Computed values

## otherwise clean Si(001)-(2×1) with one subsurface Ge atom directly below the reaction site, reaction H* + H* → H2(g) (recombinative desorption) at neighbouring atoms of two dimers in one row (Si-H and Si-H), 2.36 nm² cell
HSE06-D3(BJ)//r2SCAN+rVV10 results
remark: not checked against measurements; a bare dimer is flat rather than buckled in some state; includes a rearrangement after desorption
E_des of the gaseous product: -0.23 eV

## reaction of HF with GeHF2(GeH3) in water to give GeHF3 and GeH4, undissociated molecules at 1 mol/L in pure water, no explicit solvent
ωB97M-V/SMD//B3LYP-D4 results
remark: checked against only a few measurements; the continuum hydrates HF too weakly
ΔG at 25 °C: -27.1 kJ/mol
change in electronic energy on reaction: -17.8 kJ/mol

## Al atom occupying an Ni site in amorphous Ni60Nb40, mean over sites
RPBE on r2SCAN geometries results
remark: the same calculation in r2SCAN missed its lab check; a learned potential made the glass; only 1 site gave a value; sites were chosen for an easy hop of the host's atom
activation energy offset from nickel self-diffusion by vacancy hopping (migration energy difference minus vacancy binding energy): -0.20 eV

## freestanding (11-20)-oriented film of wurtzite ZnO (P63mc, 10 cation layers thick), with 3 H2O taken up on each face per 29 Å² cell
r2SCAN on r2SCAN+rVV10 geometries results
remark: the same calculation in r2SCAN+rVV10 missed its lab check
γ_surf (mean of both faces, relative to the crystal and free H2O at 0 K): -0.5 J m-2
ΔE per adsorbed H2O with respect to the clean film (negative when adsorption is favored): -1.025 eV

## bare TiN(100), Si atom (in C3H7Cl2Si; bonded to C and 2 Cl, and to Ti of the surface) of reacted Si(nPr)Cl3 (split into C3H7Cl2Si (on Ti) and Cl (on Ti)), coverage 0.86 per nm²
r2SCAN ΔSCF on r2SCAN+rVV10 geometries results
remark: its lab check passed, but had no case like this; other products may be lower
Si 2p3/2 binding energy (referenced to the Fermi level, calibrated to one measured line): 101.14 eV

## low-density amorphous structure of InGaZnO4 at 5.53 grams per cubic centimetre, O atom (bonded to 1 Ga and 2 Zn; to 1 Ga and 3 Zn without the defect; 1.60 Å from the defect) at interstitial H (charge -1; as a hydroxyl; nearest metals Ga at 2.2 Å, Zn at 2.4 Å, In at 2.7 Å, Ga at 2.8 Å and Zn at 2.9 Å)
DFT-r2SCAN results
remark: such values missed their lab check; a learned potential made the glass; metals trap two of the electrons, and in HSE06 such forms are almost never as stable as charge +1; includes a lasting rearrangement of the glass
¹⁷O quadrupole coupling C_Q (eQV_zz/h): -2.87 MHz
η (EFG): 0.69

## gaseous SeEt2, name: diethylselenium
CCSD(T)//ωB97X-D3(BJ) results
ionisation energy (vertical): 8.17 eV

## amorphous In-Ga-Zn oxide (In:Ga:Zn = 1:1:4), In atom (neighbours O at 2.13, 2.19, 2.21 and 2.33 Å; H at 1.80 Å; nearest metal Zn at 3.07 Å; 1.8 Å from the defect) at interstitial H (charge -1; as H on metal; nearest metals In at 1.8 Å, In at 2.0 Å, Zn at 3.0 Å, Zn at 3.0 Å and Zn at 3.2 Å)
LAK on r2SCAN geometries results
remark: such values missed their lab check, which had only other elements; a learned potential made the glass; usually not the lowest form at this charge; includes a lasting rearrangement of the glass
C_Q (e²qQ/h) of ¹¹⁵In: 366 MHz
η (EFG): 0.76

## unsupported ultrathin film of alpha-phase Ga2O3 (corundum, R-3c) consisting of 3 cation layers parallel to (01-12), indexed on a 5.0 × 5.0 × 13.4 Å cell, bare
HSE06 on r2SCAN+rVV10 geometries results
remark: not checked against measurements; the k-mesh can miss a band edge
bulk-based electron affinity of the surface with the higher vacuum level: 4.69 eV
depth of the bulk conduction band minimum below vacuum on the lower-vacuum-level side: 3.19 eV

## unmodified α-Al2O3(0001) surface, ligand transfer O* + NbF5 → O-NbF4* + F*, which hands F to a top Al atom (originally bonded to 3 O), 1.37 nm² cell
RPBE//r2SCAN+rVV10 results
remark: not checked against measurements; a higher saddle may lie on the way
E(TS) − E(adsorbed state): -0.03 eV
transition-state energy relative to the separated reactants: -2.53 eV
reverse activation barrier, Ea,rev: 0.31 eV
max_(i<j) (Ej − Ei) along the reaction path: 0.00 eV

## gas-phase dissociative electron attachment e⁻ + 1-C6H12 → CH2CHCH2CH2CH2 + CH3⁻, parent molecule: 1-hexene
r2SCAN-D4//ωB97X-D3(BJ) results
remark: not checked against measurements
Eth (thermochemical, 0 K): 3.52 eV

## TiC (titanium(IV) carbide) (Fm-3m), Zn-for-C substitution
DFT-r2SCAN results
remark: not checked against measurements
dissolution energy of Zn with bulk Zn and diamond as reference states: 3.60 eV

## HF adsorbed on the Ni/Si termination of NiSi(111)
r2SCAN+rVV10//rev-vdW-DF2 results
remark: the same calculation in rev-vdW-DF2 missed its lab check
adsorption energy, with more negative values meaning stronger binding: -0.27 eV

## amorphous oxide with a metal composition of In:Ga:Zn = 3:1:2, O atom (bonded to 1 In, 1 Ga and 2 Zn; 2.85 Å from the defect) at an O vacancy (charge +2; the missing O was bonded to 1 In, 1 Ga and 2 Zn; nearest metals Zn at 2.0 Å, Zn at 2.3 Å, In at 2.6 Å, Ga at 2.6 Å and In at 3.3 Å)
DFT-r2SCAN results
remark: not checked against measurements; a learned potential made the glass; without the cell's charged background, about 0.2 eV higher per unit of positive charge; with the core hole its sign may differ
O 1s XPS binding energy shift (initial-state approximation) referenced to the mean of all O sites in the defect-free film: 0.78 eV
initial-state contribution to the O 1s binding energy shift, referenced to the same atom with no defect present: 0.17 eV

## Cu2O(100) with 5.6 bridging OH per nm² (a model of copper's native oxide), reaction O-H* + MoCl5 → O-MoCl4* + HCl at a full inhibitor layer of acetic acid (bound by AcOH + OH* → C2H3O2* + H2O; 5.6 per nm²), less one molecule per cell,, 1.43 nm² cell, gas at 10 Pa
transition-state theory on r2SCAN+rVV10 results
remark: not checked against measurements; an unconfirmed saddle; the separated products may be too high; with estimated vibrations
log10 of net reaction events per site per second at 250 °C, disregarding competing reactions: 1.7
log10 of net reaction events per site per second at 400 °C, disregarding competing reactions: 3.8
log10 of net reaction events per site per second at 550 °C, disregarding competing reactions: 3.5

## W (110), bare, reaction MoO2Cl2 → MoCl* + O* + O* + Cl* (in which further bonds part too), 1.13 nm² cell
r2SCAN+rVV10 results
remark: this method missed its lab check on barriers; a higher saddle may lie on the way; a lower path may exist; other bonds change too; the adsorbed molecule has a nearly broken bond
surface reaction barrier starting from the adsorbed state: 0.13 eV

## amorphous ternary oxide containing indium and zinc in a mole ratio of 1 to 1, O atom (neighbours Zn at 2.00 Å (which has 5 O), In at 2.21 Å (6 O), In at 2.24 Å (6 O), Zn at 2.36 Å (6 O); 2.41 Å from the defect) at interstitial H (charge 0; as H on metal; nearest metals Zn at 1.7 Å, In at 2.1 Å, In at 2.4 Å, In at 3.0 Å and In at 3.3 Å)
LAK on r2SCAN geometries results
remark: a learned potential made the glass; the structure isn't a minimum in HSE06; this form is never the stable one in HSE06
integrated s spin density within the atom's PAW sphere: 0.005 electrons
l = 1 projected spin population in the atom's PAW augmentation sphere: 0.146 electrons

## HfN (hafnium(III) nitride) (Fm-3m), fluorine trapped by the nitrogen vacancy, F next to 6 Hf
DFT-r2SCAN results
shortest F-Hf interatomic distance: 2.43 Å
distance from F to the nearest ideal N lattice site (vacant): 0.00 Å

## monoclinic zirconium(IV) oxide, Rh-for-Zr substitution
DFT-HSE06 results
zero-phonon energy for electron capture at a centre of charge 0: 3.46 eV
reorganization energy for electron capture by the q = 0 defect: 0.80 eV
mean phonon energy ħω for electron capture at q = 0: 75 meV
lower bound on the HR factor for electron capture at charge 0: 10.6
classical energy barrier to non-radiative electron capture by the defect in charge state 0: 2.21 eV
PL band maximum ħω_max for radiative capture of a CBM electron in charge state 0: 2.66 eV

## gas-phase reaction InH2(OEt) → InH + EtOH
ωB97M-V//PBE0-D3(BJ) results
remark: not checked against measurements
single-step barrier height in enthalpy at 298 K: 186.9 kJ/mol
Gibbs free energy of activation at 298 K and 1 bar (one step): 187 kJ/mol
Gibbs free energy of activation at 500 K and 1 bar (one step): 187 kJ/mol
Gibbs free energy of activation at 700 K and 1 bar (one step): 189 kJ/mol

## SiO2 on Si(001) under 1.5% biaxial compression, Si dangling bond (backed by three Si, a centre of the Pb family) (charge -1; 0.7 Å into the Si from the interface; nearest its centre are Si at 0.0 Å, Si at 2.3 Å and Si at 2.3 Å) in a stack
PBEsol on HSE06 geometries results
remark: atoms' shifts narrowly missed their lab check; one small model of the interface
defect-induced initial-state Si 2p binding-energy shift for one atom 4.1 Å from the defect center (higher-valued of 2 site types at that distance): -0.28 eV
initial-state shift in the 2p binding energy of one silicon atom caused by the defect centered 4.2 Å away: -0.29 eV

## gas-phase reaction Ga(OMe) → GaH + HCHO
ωB97M-V//PBE0-D3(BJ) results
remark: not checked against measurements
molar enthalpy of reaction, Δ_rH_m, at 298 K: 213.8 kJ/mol
ΔGr at 298 K and 1 bar: 178 kJ/mol
ΔGr at 500 K and 1 bar: 151 kJ/mol
ΔGr at 700 K and 1 bar: 124 kJ/mol

## hexagonal boron nitride, Ta interstitial, with the pure elements as reservoirs
DFT-HSE06 results
remark: a lower state may be missing; a hybrid suits this metal reservoir poorly; not checked against measurements
defect formation energy with EF halfway between the VBM and CBM: 5.76 eV
favored charge state for the Fermi level at the gap center: 1 e
formation energy at the VBM for charge state +2: 1.02 eV
formation energy at the VBM for charge state +1: 3.01 eV
formation energy at the VBM for charge state 0: 5.99 eV
formation energy at the VBM for charge state -1: 10.65 eV

## diamond cubic elemental silicon (Fd-3m), pair made of a single vacancy and a F interstitial, charge 0, spin 1/2, about Cs symmetry, nucleus: Si with 4 Si at 2.35 to 2.36 Å, 5.82 Å from the atom with the most spin
r2SCAN on HSE06 geometries results
integrated spin magnetization in the atom's Voronoi volume: 0.019 electrons

## solid Zr(mmp)2(OtBu)2, molecular crystal, space group P212121, 4 formula units per primitive cell, an ordered model of a disordered crystal
PBE0-D4//rev-vdW-DF2 results
remark: the same calculation in rev-vdW-DF2 missed its lab check on differences between like compounds
static sublimation energy without vibrational contributions: 108.8 kJ/mol
approximate solid-to-gas enthalpy change at 298 K (static energy change − 2RT): 103.8 kJ/mol
D4 dispersion contribution to the static sublimation energy: 123.7 kJ/mol

## BaZrO3 crystallized in a perovskite lattice, (111) film at 0% biaxial strain, space group C2/m, pseudocubic axes a ≤ b ≤ c, single domain at 0 K and fixed strain
r2SCAN+rVV10 with PBEsol's Born charges and ε∞ results
remark: not checked against measurements; its symmetry isn't settled
mean static relative permittivity: 48.7
static relative permittivity along the film normal: 48.4
static dielectric constant ε0 in the a direction: 49.1
zero-frequency dielectric constant for E ∥ b: 49.1
static dielectric constant along c: 47.9

## CH3NC(CH3)(O)NCH3_ads on iridium (111)
rev-vdW-DF2 results
remark: this method missed its lab check
energy of formation from CH4(g), NH3(g), H2O(g) and H2(g): 4.02 eV

## diamond-cubic germanium (Fd-3m), substitutional O, charge -2, O relaxed off the site, like an interstitial beside a vacancy, no free-carrier scattering, 1e20 defects/cm³
r2SCAN + T-matrix and Boltzmann transport results
remark: this method missed its lab check on dopants that give free carriers; rough, as its electronic state depends on the k-points; rough, as an atom is too loosely held to be harmonic; sensitive to a small gap between the defect's levels
reduction in lattice thermal conductivity at 300 K: 62 %
increase in thermal resistivity at 300 K: 27 m K/kW

## B-substituted wurtzite AlN (16.7% of all cation sites) with substitution limited to every second c-plane cation layer, stress-free, Al40B8N48 cell
r2SCAN+rVV10 results
vL along c at constant D: 11.57 km/s

## dissociation of adsorbed CHICO into adsorbed CICO and H on Ru(0001)
rev-vdW-DF2 results
remark: this method missed its lab check; probably too high; only an estimate, as no saddle converged; further bonds break past the saddle; the top lies below the separated reactants or products
reaction barrier measured from the adsorbed reactant: 0.78 eV
saddle-point energy with respect to the gaseous reactant: -2.54 eV

## the reaction N2H4* + O* → NH2NH* + OH* on Mo(321)
r2SCAN+rVV10//rev-vdW-DF2 results
remark: not checked against measurements
surface reaction energy ΔE, each adsorbate in its own cell: -0.39 eV

## methylated a-SiO2 (SiOCH model) with 2.8 Si-CH3 and 1.4 OH per nm², H2 adsorbed on a full inhibitor layer of octylphosphonic acid (bound by OctPO3H2 + OH* → PC8H18O3* + H2O; 0.7 per nm²), 1.45 nm² cell
transition-state theory on ωB97M-V//r2SCAN+rVV10 results
remark: r2SCAN+rVV10 missed its lab check on layers' densities and losses; one patch of a glass that a learned potential made; the slab may have a lower form
Arrhenius desorption activation energy of the intact molecule at 250 °C: 0.06 eV
log10 of the rate coefficient for molecular desorption in s⁻¹ at 150 °C: 12.1
log10 of the rate coefficient for molecular desorption in s⁻¹ at 250 °C: 12.3
log10 of the rate coefficient for molecular desorption in s⁻¹ at 350 °C: 12.3
log10 of the rate coefficient for molecular desorption in s⁻¹ at 450 °C: 12.4